Simulation summary

Pt2Sn intermetallic (space group I4/mmm) was studied in r²SCAN, where its ħω_p equals 7.56 eV, its √⟨v_F²⟩ equals 11.3 ×10⁵ m/s, its electrical resistivity times electron MFP equals 9.90 ×10⁻¹⁶ Ω m², its plasma frequency along the direction where it is lowest equals 6.95 eV, its ħω_p (max) equals 8.64 eV and its ρ_0λ along the best axis equals 7.86 ×10⁻¹⁶ Ω m².

C12H13NO2 (space group P21) was studied in r2SCAN+rVV10 shifted to the HSE06 gap, where its static index of refraction (electronic only) equals 1.68, its high-frequency relative permittivity equals 2.83, its refractive index n (λ = 589 nm) equals 1.71, its long-wavelength Δn equals 0.134, its refractive-index anisotropy at 589 nm equals 0.152 and its Abbe number equals 34.